Computed values

| Formula | Symmetry | Case | Theory | Electron effective mass m* [m_0] |
|---|---|---|---|---|
| orthorhombic TiSiO$_{4}$ | Cmmm, No. 65 | - | DFT-LDA | 0.82 |
| SnO$_{2}$ | - | sheet | DFT (PBEsol) | 0.35 |